NiZr2S4 (C2/m), (40-1) surface plane by r²SCAN -> surface energy 0.5 J/m²
Tb3Se4 (I-43d), (110) surface plane by r2SCAN+rVV10 -> surface energy 0.8 J/m²
Zr5GeSb3 (P63/mcm), (10-10) surface by r²SCAN -> surface energy 1.2 J/m²
HfTiN2 (C2/m), (201) surface plane by r²SCAN -> surface energy 1.8 J/m²
Co2MnAl (Fm-3m), (100) surface plane by r²SCAN -> surface energy 2.3 J/m²
MnSn15O32 (Fmmm), (111) surface plane by r²SCAN -> surface energy 1.8 J/m²
Rb3Li(O2)4 (I4/mmm), (101) surface by r²SCAN (remark: perhaps lowered by a distortion) -> surface energy 0.3 J/m²
Lu3TaO7 (C2221), (011) surface plane by r²SCAN -> surface energy 1.0 J/m²
pyrochlore Ca2Sb2O7, (110) surface plane by r2SCAN+rVV10 (remark: may be polar) -> surface energy 1.9 J/m²
Cu3Ru4O12 (Im-3), (301) surface plane by r²SCAN -> surface energy 1.5 J/m²
LiTaO3 (Pnma), (010) surface plane by r²SCAN -> surface energy 0.7 J/m²
chalcopyrite ZnSnAs2 (I-42d), (213) surface by r²SCAN (remark: may be polar) -> surface energy 0.8 J/m²
HgBiSb (P3m1), (01-11) surface plane by r²SCAN -> surface energy 0.3 J/m²
Mg5Pt10Si16 (F-43m), (110) surface plane by r²SCAN -> surface energy 1.2 J/m²
Pd13Te2 (P-1), (-211) surface by r²SCAN -> surface energy 1.2 J/m²
Ge4Se3S (Pmn21), (100) surface plane by r²SCAN -> surface energy 0.1 J/m²